Simulation summary

Formula  Space group  System  Theory  Remark  Result  experiment
HfVSe3Te  P3m1, #156  -  r2SCAN+D3(BJ)  without LO-TO splitting  ω_max(Γ) 251 cm-1  -
tantalum sulfide (TaS2)  R-3m, #166  -  DFT-LDA  -  density of states within about 0.2 eV of the Fermi energy 0.476 states/eV per atom; Fermi-surface average of v_F 5.453 10⁵ m/s  -
strontium silver sulfide (SrAg2S2)  P-3m1, #164  -  GGA-PBEsol  -  formation energy -0.9 eV atom⁻¹  -
Ru2TiCN2  I4/mmm, #139  -  GGA-PBEsol  -  V/N 10 Å³ per atom  -
BaSeBr  Immm, #71  -  M11-L  -  orientationally averaged effective hole mass (harmonic average) 2.253 m0  -
hafnium zirconium nitride (Hf2ZrN4)  C2/m, #12  -  DSH+SOC  -  calculated band gap 2.0 eV  -
ZrNbCN  P4/mmm  -  DFT-LDA  -  density of states within about 0.2 eV of the Fermi energy 0.352 states/eV per atom; Fermi-surface average of v_F 7.956 10⁵ m/s  -
tantalum aluminum boride (TaAlB4)  P6/mmm, #191  -  RPA@r2SCAN  doubtful: it includes the strain energy of another functional's geometry  formation energy -0.4 eV atom⁻¹  -
Ge2SnSi5  Cm, #8  -  r²SCAN  -  max. Γ phonon freq. (computed cell) 495.0 cm-1; mixing energy relative to GeSi3 and GeSn3 in the Cmme structure 53.78 meV per atom  -
MgSO4  I41/amd, #141  -  r²SCAN  -  lowest optical-branch frequency at the BZ center (negative for an imaginary mode) 109.5 cm-1; Tr(κ_L)/3 at 300 K 4.004 W/m·K; 300 K lattice thermal conductivity (LTC) transverse to the c axis 3.932 W/m·K; lattice contribution to the c-axis thermal conductivity at 300 K 4.149 W/m·K; mean phonon thermal conductivity κ_ph at 300 K, excluding phonon-isotope scattering 4.042 W/m·K  -
Zn2HfSnO6  P21/c  -  r2SCAN+D3(BJ)  -  orientationally averaged electronic relative permittivity ε_r,∞ 4.464; long-wavelength refractive index n_∞ averaged over polarisation directions 2.113  -
half-Heusler ZrRuTe  -  -  DFT-LDA  -  calculated band gap 1.1 eV  -
CrB-type YGe  Cmcm  -1.2% uniaxial strain along [100]  MS-B86bl  -  calculated band gap 0.0 eV  unstrained YGe (Cmcm): band gap 0 eV (metallic, no gap)
scandium indium nitride (Sc2InN3)  P-3m1, #164  -0.5% [0001] uniaxial strain  DD-PBE0  -  calculated E_g (direct) 2.896 eV  -
rhodium arsenide (Rh2As)  Fm-3m, #225  -  PET-OMAD-S (machine-learned potential)  -  longitudinal wave velocity of the polycrystalline aggregate 5.267 km s⁻¹; polycrystalline transverse sound velocity 2.590 km s⁻¹; θ_D from the mean sound velocity 349.4 K  -
Ti-Ni-Al compound TiNiAl2  P4/mmm, #123  -  GGA-PBEsol  without LO-TO splitting  ω_max(Γ) 404 cm-1  -
BaSrN6Cl2  Pm, #6  -  B3LYP+SOC  -  polycrystalline transverse sound velocity 2.333 km s⁻¹; θ_D from the mean sound velocity 289.2 K  -
Sc3SiC  Pm-3m, #221  -  GGA-PBEsol  -  unit-cell parameter a 4.381 Å; density 3.456 g/cm³; mean nearest-neighbour (NN) spacing 2.372 Å  -
Ag2SnGeCl6  R3, #146  -  WC  -  V/N 25 Å³ per atom  -
In2Ga2As3Sb  P3m1, #156  pressurized to 1.5 GPa  r²SCAN  -  ΔV/V_0 -2.478 %  -
Ti-Ir-In compound TiIr2In  I4/mmm, #139  -  DFT-LDA  -  density of states within about 0.2 eV of the Fermi energy 0.289 states/eV per atom; Fermi-surface average of v_F 6.948 10⁵ m/s  -
Na3HF2  Immm, #71  +1.6% [001] uniaxial strain  HLE16  -  orientationally averaged electronic relative permittivity ε_r,∞ 1.831; long-wavelength refractive index n_∞ averaged over polarisation directions 1.353  -
aluminum niobium oxide (AlNbO4)  Cmmm, #65  -  SCAN+rVV10  -  V/N 10 Å³ per atom  -
SnPt3S8  P-3m1  -  r2SCAN+rVV10  -  electron effective mass 0.59 m0  -